Crystal  Space group  Method  S-wave velocity of the polycrystalline material [km s⁻¹]  θD from the mean sound velocity [K]
ordered ZrSe0.25S0.75  C2  SevenNet-0+D3(BJ) (machine-learned potential)  2.837  360.7
MgBe2Te3  Cc  DFT-PBEsol  2.332  263.4
LaInZnTe2Se  Pm  MACE-MPA-0 (machine-learned potential)  1.432  144.6
Co8PdPtNi4  Pm  PET-OMat-S (machine-learned potential)  3.068  448.0